Simulation summary

K3CsH3Br (Pmmm) / r²SCAN / mean bond length at the K site for 6-fold coordination: 3.076 angstrom
CsKScBiTe4 (P2/m) / r²SCAN / mean bond length at the K site for 6-fold coordination: 3.595 angstrom / mean bond length at the Cs site for 6-fold coordination: 3.757 angstrom
K3Na3H4F2 (Cm) / r²SCAN / mean bond length at the K site for 6-fold coordination: 2.658 angstrom / mean bond length at the Na site for 6-fold coordination: 2.541 angstrom
cesium potassium cobalt selenide CsK2Co3Se6 (C2/m) / HSE06 / mean bond length at the K site for 6-fold coordination: 3.319 angstrom / mean bond length at the Cs site for 6-fold coordination: 3.357 angstrom
rubidium cesium potassium fluoride RbCsK3F5 (Cm) / r²SCAN / mean bond length at the K site for 6-fold coordination: 2.710 angstrom / mean bond length at the Cs site for 6-fold coordination: 2.912 angstrom
potassium yttrium scandium telluride K2YScTe4 (P2/m) / HSE06 / mean bond length at the K site for 6-fold coordination: 3.514 angstrom
cesium potassium bismuth oxide CsKBi2O5 (P1) / PBEsol / mean bond length at the K site for 6-fold coordination: 2.951 angstrom
RbKCaPbO4 (P2/m) / r²SCAN / mean bond length at the K site for 6-fold coordination: 2.865 angstrom / mean bond length at the Rb site for 6-fold coordination: 2.797 angstrom